Simulation summary

amorphous SiO2 with 4.1 OH/nm², MoO2Cl2 adsorbed on a full inhibitor layer of trimethoxy(propyl)silane (bound by Si(nPr)(OMe)3 + H* → SiC5H13O2* + CH4O; 2.8 per nm²), A = 1.45 nm², P = 10 Pa by transition-state theory on HSE06-D3(BJ)//r2SCAN+rVV10 (remark: not checked against measurements; one patch of a glass that a learned potential made; the slab has a lower form; with estimated vibrations) => log10(equilibrium coverage) of the molecularly adsorbed species at 400 °C, as a fraction of sites and with reactions neglected -9.8